We ran PBE0-D3(BJ)//ωB97X-D3(BJ) on the loss of Cl⁻ from SiCl(OH)2 on gas-phase electron attachment to leave neutral Si(OH)2 (remark: not checked against measurements) and found that its thermochemical threshold energy at 0 K is -0.63 eV.